DFT results

The (112̄0) surface of lanthanum cobalt gallium sulfide La₃CoGaS₇ [No. 173] (terminated by half a layer of S over half a layer of Co₂Ga₂S₂, half a layer of S, La, 2 S, S, LaS, La, La, LaS, S, 2 S, La and 2 S) was studied in DFT-r2SCAN, where its m_loc of the uppermost Co sites equals 2.21 Bohr magnetons. Within DFT-r2SCAN, the (001) surface of Y2Cr2Si2C [C2/m] (ending in Si over Y) is found to have a m_loc of the uppermost Cr sites of 1.86 Bohr magnetons. Within r2SCAN+U, the (112̄0) surface of strontium cobalt ruthenium oxide SrCoRuO₆ [No. 149] (terminated by 2 O over O) is found to have a m_loc of the uppermost Ru sites of 0.01 Bohr magnetons. The (10-2) surface of CuTi2O2(PO4)2 [P21/c] (ending in O over O and Ti) was studied in DFT-r2SCAN, where its m_loc of the uppermost Cu sites equals 0.61 Bohr magnetons. The (110) surface of antiperovskite Mn₃AgN (terminated by half a layer of MnAgN over 2 Mn) was studied in DFT-r2SCAN, where its m_loc of the uppermost Mn sites equals 3.69 Bohr magnetons. The (110) surface of Mg₄MnTe₄Se [No. 82] (terminated by half a layer of Mn over Te) was studied in r2SCAN+rVV10, where its m_loc of the uppermost Mn sites equals 4.25 Bohr magnetons. The (101̄1) surface of rosiaite-type manganese(II) antimonate (terminated by O over O and Sb) was studied in r2SCAN+U, where its m_loc of the uppermost Mn sites equals 4.17 Bohr magnetons. Within DFT-r2SCAN, the (011) surface of Eu₂Cu(SO₄)₂(TeO₃)₂ [No. 2] (terminated by half a layer of O over O, half a layer of S, O, half a layer of O and Eu) is found to have a m_loc of the uppermost Eu sites of 6.00 Bohr magnetons and a m_loc of the uppermost Cu sites of 0.55 Bohr magnetons. The (010) surface of ZnNi4O5 [Immm] (ending in ZnNi4O5 over ZnNi4O5) was studied in r2SCAN+U, where its m_loc of the uppermost Ni sites equals 1.65 Bohr magnetons. Within DFT-r2SCAN, the (010) surface of yttrium cobalt germanide Y₃Co₂Ge₃ [No. 63] (terminated by 2 Y over 2 Ge) is found to have a m_loc of the uppermost Co sites of 1.40 Bohr magnetons. The (111) surface of nickel orthotitanate (Ni₂TiO₄) [No. 227] (terminated by half a layer of Ni over 4 O) was studied in r2SCAN+U, where its m_loc of the uppermost Ni sites equals 1.53 Bohr magnetons. The (011) surface of BaCrP2O7 [P-1] (ending in O over O and Ba) was studied in r2SCAN+U, where its m_loc of the uppermost Cr sites equals 3.02 Bohr magnetons. Within DFT-r2SCAN, the (110) surface of CaCuRhO4 [Imma] (ending in half a plane of Ca over 2 O) is found to have a m_loc of the uppermost Cu sites of 0.51 Bohr magnetons. The (110) surface of zinc-blende cobalt mononitride (terminated by CoN over CoN) was studied in DFT-r2SCAN, where its m_loc of the uppermost Co sites equals 0.61 Bohr magnetons. Within r2SCAN+U, the (011) surface of barium dysprosium nickel oxide BaDy₂NiO₅ [No. 71] (terminated by half a layer of Ba over O) (remark: 4f moments left out) is found to have a m_loc of the uppermost Ni sites of 1.59 Bohr magnetons. Within DFT-r2SCAN, the (001) surface of Co2O(PO4) [I41/amd] (ending in half a plane of Co over 2 O) is found to have a m_loc of the uppermost Co sites of 2.58 Bohr magnetons. Within DFT-r2SCAN, the (010) surface of double perovskite NaNd₂IrO₆ (terminated by O over O and Nd) (remark: 4f moments left out) is found to have a m_loc of the uppermost Ir sites of 0.70 Bohr magnetons. The (100) surface of niobium cobalt arsenide NbCoAs [No. 62] (terminated by Nb over Co) was studied in DFT-r2SCAN, where its m_loc of the uppermost Co sites equals 0.96 Bohr magnetons. The (010) surface of Ba2MnO3 [C2/c] (ending in 2 Ba over 2 O) was studied in r2SCAN+U, where its m_loc of the uppermost Mn sites equals 3.83 Bohr magnetons. Within DFT-r2SCAN, the (100) surface of α-Gd₂NCl₃ (terminated by Cl over Gd) is found to have a m_loc of the uppermost Gd sites of 6.83 Bohr magnetons. The (10-11) surface of CuCrO2 [P63/mmc] (ending in half a plane of O over half a plane of CuO, half a plane of Cr, half a plane of CuO, half a plane of O and Cr) was studied in r2SCAN+U, where its m_loc of the uppermost Cr sites equals 2.37 Bohr magnetons. The (101) surface of AgFe(SO4)2 [C2/m] (ending in O over O and 2 O) was studied in r2SCAN+U, where its m_loc of the uppermost Fe sites equals 3.92 Bohr magnetons. Within DFT-r2SCAN, the (101̄2) surface of bismuth iron iridium oxide BiFeIrO₆ [No. 163] (terminated by O over O, O and O) is found to have a m_loc of the uppermost Ir sites of 0.24 Bohr magnetons and a m_loc of the uppermost Fe sites of 3.63 Bohr magnetons. Within DFT-r2SCAN, the (100) surface of EuPt₄In intermetallic [No. 216] (terminated by half a layer of Eu over 2 Pt) is found to have a m_loc of the uppermost Eu sites of 6.72 Bohr magnetons.